DFT results

When CsTlBr<sub>3</sub> (Fm-3m) is calculated with GGA-PBE, the computed band gap is 0.4 eV. We ran LAK on Sn<sub>2</sub>CSe<sub>6</sub> (C222) and found that its computed band gap is 0.2 eV.